transition-state theory on r2SCAN+rVV10 gives the reaction HfCl4 → HfCl3* + Cl* at a full inhibitor layer of butanethiol (bound by BuSH → C4H9S* + ½ H2; 5.0 per nm²), less one molecule per cell, on Mo(110), with half a layer of O in threefold hollows (2×1) (1.82 nm² cell, gas at 10 Pa) (remark: not checked against measurements; from a constrained structure, not a true saddle; the inhibitors move aside, over an unknown barrier; the product can fall back, so it assumes a further step that takes 1 s; the reference layer relaxed to a lower form; the top may be a constrained point on the way into the layer; with estimated vibrations) a log10 of the net turnover frequency in s⁻¹ at 150 °C, neglecting competing reactions of -2.5, a log10 of the net turnover frequency in s⁻¹ at 250 °C, neglecting competing reactions of -4.6 and a log10 of the net turnover frequency in s⁻¹ at 350 °C, neglecting competing reactions of -6.0.